When SrSb2 in P21/m is calculated with r2SCAN+rVV10, the ΔH<sub>f</sub> is -0.82 eV per atom.

We ran DFT-PBE on orthorhombic SmMn2SiC in Cmcm, no. 63 and found that its ΔH<sub>f</sub> is -0.45 eV per atom.

When BaCo<sub>2</sub>Si<sub>2</sub> in I4/mmm, #139 is calculated with DFT (r2SCAN), the ΔH<sub>f</sub> is -0.41 eV per atom.

When BaBi<sub>2</sub> in P2<sub>1</sub>/m, #11 is calculated with DFT (r2SCAN), the ΔH<sub>f</sub> is -0.80 eV per atom.

We ran DFT-PBE on MgTlY in P-62m, #189 and found that its ΔH<sub>f</sub> is -0.36 eV per atom.

We ran r2SCAN+rVV10 on GdOBr in R-3m and found that its ΔH<sub>f</sub> is -3.17 eV per atom.

When Ba<sub>4</sub>Mo<sub>9</sub>S<sub>22</sub> in P1, #1 is calculated with r2SCAN+rVV10, the ΔH<sub>f</sub> is -1.28 eV per atom.

When CsAlSeI2 in Immm is calculated with DFT-PBE, the ΔH<sub>f</sub> is -1.12 eV per atom.

When AgCs<sub>2</sub>CuF<sub>6</sub> in Fm-3m, #225 is calculated with hybrid DFT (HSE06), the ΔH<sub>f</sub> is -2.07 eV per atom.

We ran DFT (r2SCAN) on CaUN2 in R-3m and found that its ΔH<sub>f</sub> is -1.52 eV per atom.

When Cu<sub>3</sub>O<sub>12</sub>Tc<sub>4</sub> in Im-3, #204 is calculated with DFT (r2SCAN), the ΔH<sub>f</sub> is -1.36 eV per atom.

When AsCo<sub>2</sub>NSr in Cmcm, #63 is calculated with DFT (r2SCAN), the ΔH<sub>f</sub> is -0.49 eV per atom.

We ran hybrid DFT (HSE06) on O<sub>4</sub>OsRb<sub>2</sub> in P-62m, #189 and found that its ΔH<sub>f</sub> is -1.35 eV per atom.

We ran DFT-PBE on cadmium chromate in Cmcm, #63 and found that its ΔH<sub>f</sub> is -1.61 eV per atom.

We ran r2SCAN+U on Ni<sub>3</sub>O<sub>6</sub>Sc<sub>2</sub> in C2/m, #12 and found that its ΔH<sub>f</sub> is -2.39 eV per atom.

We ran DFT (r2SCAN) on N<sub>5</sub>ScTi<sub>2</sub>Zr in Cm, #8 and found that its ΔH<sub>f</sub> is -1.77 eV per atom.